DFT results

At the r2SCAN+rVV10 level, PaHf₂Se₆ in C2/m, monoclinic shows a Bader partial charge averaged over Pa sites of 2.04 e, a Bader partial charge averaged over Hf sites of 2.07 e and a Bader partial charge averaged over Se sites of -1.03 e. According to DFT-r2SCAN, Ta₂CN in P4/mmm, tetragonal has a Bader partial charge averaged over Ta sites of 1.98 e, a Bader partial charge averaged over C sites of -2.07 e and a Bader partial charge averaged over N sites of -1.90 e.